Simulation summary

With HSE06, we obtain for Cu on In's site in bixbyite In2O3 [Ia-3] (on the In site with 6 O neighbours at a mean 2.18 Å, net spin 3 μB at charge +1 and 2 μB at charge 0) (remark: the spin is unsure; from an extrapolated curve; such barriers missed their lab check, and real ones can be far lower) a ΔEb for e⁻ capture (Marcus), initial charge state +1 of 0.60 eV.
With r²SCAN+rVV10, we obtain for a vacuum-separated ZrO₂ (001) slab containing 6 cation planes and constructed from the tetragonal structure (space group P42/nmc) (indexed with a = 3.6 Å, b = 3.6 Å, c = 5.2 Å, coverage of 4 H₂O per 26 Å² on each surface) (remark: not checked against measurements; it may have no barrier to the lower form; only metastable) an energy measured from the monoclinic (P21/c) bulk and a reservoir of free H₂O at 0 K of -185.0 meV per cation and a relative energy (vs. this slab's lowest-energy structure found) of 52 meV per cation.
Calculations on Zr on Ga's site next to interstitial O in β-Ga2O3 [C2/m] (charge +1, at a 6-fold site of Ga and a 3-fold site of O, C1 symmetry, atom: the defect's O, with 1 O, 1 Ga and 1 Zr as neighbours) with r2SCAN (remark: the structure may be metastable in r2SCAN) yield an Einstein wavenumber ν̃_E in the stiffest direction with the remaining atoms held fixed of 566 cm⁻¹, an Einstein-oscillator wavenumber ν̃_E for one atom vibrating along its second-stiffest axis in an otherwise rigid lattice of 459 cm⁻¹, a ν̃_E (softest axis, all other atoms fixed) of 313 cm⁻¹ and a highest single-atom vibrational wavenumber in a 80-site cell with one k-point and all other atoms frozen of 569 cm⁻¹.
Calculations on the reaction Ti(CH3CH(CH3)OH)(CH3CH(CH3)O)2(NH2)* → Ti(CH3CH(CH3)O)2(NH2)* + CH3CH(CH3)OH* on N/Ti-terminated TiN(100) with RPBE//rev-vdW-DF2 (remark: this method puts whole depositions too far uphill) yield an energy of reaction with all species adsorbed separately of -0.10 eV.
Calculations on Si on Ni's site paired with interstitial Ni in NiSi [Pnma] (lowest such form found) with r2SCAN yield a ΔV_rel, 96-site supercell of 18.0 Å³, a net atomic charge of antisite Si from Bader analysis of 0.25 e and a Bader charge on the interstitial Ni atom of -1.16 e.
With r2SCAN, we obtain for an In atom (bonded to 5 O; to 6 O without the defect; 3.13 Å from the defect) at an O vacancy (charge +2; the missing O was bonded to 2 Ga and 1 Zn; nearest metals Zn at 2.1 Å, Ga at 2.3 Å, Ga at 2.8 Å, Zn at 3.1 Å and In at 3.1 Å) in amorphous In-Ga-Zn-O (In:Ga:Zn = 2:1:2) (remark: not checked against measurements; a learned potential made the glass; without the cell's charged background, about 0.2 eV higher per unit of positive charge; with the core hole its sign may differ) an In 1s binding energy shift in the initial-state approximation, relative to the In mean in the pristine film of 0.08 eV and an In 1s binding energy shift in the initial-state approximation, relative to the same atom without the defect of 0.01 eV.
With r2SCAN, we obtain for an In atom (neighbours O at 2.09, 2.14, 2.16, 2.17 and 2.26 Å; nearest metal Zn at 3.03 Å; 5.8 Å from the defect) at an O vacancy holding one H (charge 0; as H on metal; the missing O was bonded to 2 Ga and 1 Zn; nearest metals Ga at 1.7 Å, Zn at 2.0 Å, Ga at 2.8 Å, Ga at 3.3 Å and Ga at 3.3 Å) in amorphous In-Ga-Zn-O (In:Ga:Zn = 1:3:2) (remark: not checked against measurements; a learned potential made the glass; it may ionize in a larger cell; this method's Ga and In couplings were 30 to 70% too small in two measured radicals; the isotropic part lacks core polarization; this form is never the stable one in HSE06) an isotropic part of the ¹¹⁵In hyperfine tensor of 71.2 MHz, a ¹¹⁵In hyperfine interaction along the principal axis of weakest coupling of 70.6 MHz, an intermediate-magnitude principal value of the ¹¹⁵In hyperfine tensor of 71.3 MHz and a largest-magnitude eigenvalue of the In-115 hyperfine matrix of 71.8 MHz.
Calculations on an O atom (bonded to 1 In and 3 Zn; to 1 In and 2 Zn without the defect; 3.93 Å from the defect) at an O vacancy (charge +2; the missing O was bonded to 1 In, 1 Ga and 2 Zn; nearest metals Zn at 2.0 Å, Ga at 2.1 Å, Zn at 2.1 Å, In at 2.9 Å and Zn at 3.1 Å) in amorphous InGaZnO₄ with a low mass density of 4.75 g cm⁻³ with r2SCAN (remark: not checked against measurements; a learned potential made the glass; without the cell's charged background, about 0.2 eV higher per unit of positive charge; with the core hole its sign may differ) yield an O 1s binding energy shift in the initial-state approximation, relative to the O mean in the pristine film of -0.45 eV and an O 1s binding energy shift in the initial-state approximation, relative to the same atom without the defect of 0.31 eV.
With HSE06, we obtain for wurtzite GaN with Zn on 4.17% of the cation sites and Si on 4.17% of the cation sites (stress-free, one quasi-random Ga44Zn2Si2N48 cell, single domain) (remark: the same calculation in r2SCAN+rVV10 missed its lab check) a piezoelectric strain constant d33 of 2.6 pm/V, a piezoelectric strain constant d31 of -1.3 pm/V, a piezoelectric strain constant d15 of -2.9 pm/V and a d33,f (clamped film, along c) of 1.91 pm/V.
Calculations on polar orthorhombic Hf₀.₅Zr₀.₅O₂ (space group 29) with a cation-site Ti fraction of 6.25% (Hf₁₅Zr₁₅Ti₂O₆₄ SQS supercell, one configuration, matched to the polar phase's (111) plane at -2% biaxial strain, own lowest-energy orientation) with HSE06 on r²SCAN+rVV10 geometries (remark: not checked against measurements) yield a ΔE vs. polar Pca21 film of -0.5 meV per formula unit.
Calculations on the cleavage of the Si–N bond of the silicon nitride cluster model Si(NHSiH₃)₂F-NHSiH₃ by H₃PO₄ in aqueous solution (3 additional explicit H₂O, etchant at 1 mol L⁻¹, associative reaction path) with LC-ωPBE-D3(BJ)/SMD//B3LYP-D4 (remark: this method missed its lab check; the change with temperature is unreliable; ωB97M-V's Si-N barriers are far below those from measured etch rates) yield a log10 of the Eyring rate constant per bond (s⁻¹) at 80 °C and 1 M etchant of 5.1 and a log10 of the Eyring rate constant per bond (s⁻¹) at 160 °C and 1 M etchant of 4.7.
Calculations on HfO₂:Al (tetragonal P42/nmc, 6.25 cat.% Al, compensating V_O at 1.56% of O sites, dopants sequentially filling adjacent cation planes ⊥ polar-phase c axis) (fully relaxed Hf₃₀Al₂O₆₃ supercell) with HSE06 on r²SCAN+rVV10 geometries (remark: the same calculation in r2SCAN+rVV10 missed its lab check; the tetragonal cell is distorted, and is tetragonal only on average) yield an energy above the polar orthorhombic phase (Pca2_1) of 15.5 meV per formula unit.
Calculations on hydrogen transfer from adsorbed CH₃CH to the Si-terminated (101̄1) surface of hexagonal MoSi₂ to form adsorbed CH₃C with rev-vdW-DF2 (remark: this method missed its lab check) yield an ETS − EIS, with the adsorbed reactant as initial state of 0.82 eV.
With PBEsol + Landauer transport, we obtain for Mn segregated to the Σ11 (113)[11̄0] symmetric tilt GB in face-centred cubic Rh (dopant on Rh site, 1.19 dopant atoms/nm²) (remark: the same calculation in r2SCAN missed its lab check on pure metals' clean boundaries; what a magnetic solute adds depends strongly on the functional; may not be converged) a solute contribution to the specific grain boundary resistance of 0.028 fΩ m², a specific resistance of 0.229 fΩ m², a mean electron reflection probability of 35.0 % and a specific Landauer conductance (per unit area) of 1.526 ×10¹⁵ S/m².
With transition-state theory on PBE0-D3(BJ)//ωB97M-V, we obtain for the gas-phase reaction MoO2HF → MoO2 + HF (remark: not checked against measurements; the saddle lies below the separated products; the products need a change of spin) a log10 k∞ (s⁻¹) at 200 °C of -17.3, a log10 k∞ (s⁻¹) at 300 °C of -11.9 and a log10 k∞ (s⁻¹) at 400 °C of -8.1.
Calculations on gaseous IrMe3⁺ (doublet, cation of: trimethyliridium) with ωB97X-D3(BJ) yield a zero-point energy EZP of 2.963 eV.